Simulation summary

r2SCAN meta-GGA gives CdV2O6 (cadmium metavanadate) (space group C2/m, monoclinic) a field gradient Vzz (Cd) of 6.37 ×10²¹ V/m², a field gradient's asymmetry (Cd) of 0.61, a field gradient Vzz (V) of 1.56 ×10²¹ V/m², a field gradient's asymmetry (V) of 0.71, a quadrupole coupling size (V) of 1.96 MHz and a highest NQR line (V) of 0.398 MHz. r2SCAN meta-GGA predicts that NaPmPt4 (space group F-43m, cubic) has a formation energy of -0.92 eV per atom. r2SCAN meta-GGA predicts that BaPdSn (space group P21/c) has a reflectance (450 nm) of 43 %, a reflectance (550 nm) of 44 %, a reflectance (633 nm) of 51 % and a reflectance (650 nm) of 52 %. r2SCAN meta-GGA predicts that the 193Ir Mössbauer spectrum of CaYIr2Ge4 (space group Immm) has an isomer shift against Ir metal (Ir) of 0.27 mm/s. r2SCAN meta-GGA gives YMgAg (space group Pnma, orthorhombic) a states at the Fermi level of 0.61 per eV per atom. r2SCAN meta-GGA predicts that Cu5Ge2Se7 (space group C2, monoclinic) has an elastic constant (C44) of 38.9 GPa, an elastic constant (C55) of 24.8 GPa, an elastic constant (C66) of 39.8 GPa, an elastic constant (C15) of -10.4 GPa, an elastic constant (C25) of 0.4 GPa and an elastic constant (C35) of 8.6 GPa. r2SCAN meta-GGA gives Fe2CoNi8 (space group C2/m) a bulk modulus of 212 GPa. r2SCAN meta-GGA predicts that La3NiCu3 (space group C2/m, monoclinic) has a formation energy of -0.20 eV per atom.